Calculated properties

Compound  Case  Functional  Remark  Shortest Si–Ge bond [Å]  Distance from Si to its farthest bonded Ge neighbor [Å]  Bond length d(Si-Si) [Å]  Surface–adsorbate Si–Mo bond length [Å]
(100)-oriented Si0.5Ge0.5 with a bare surface (tilted dimers, p(2×2) superstructure)  surface Si atom (bonded to 2 Ge and Si, and to Mo of the adsorbate; 0.5 Å below the adsorbate-free surface's top heavy atom) beside reacted Mo(CO)6 (split into C5MoO5 (on Ge and Si) and CO (on Si)), surface concentration Γ = 0.82 nm⁻²  r²SCAN+rVV10  one random arrangement of the alloy; other products may be lower  2.34  2.42  2.37  2.75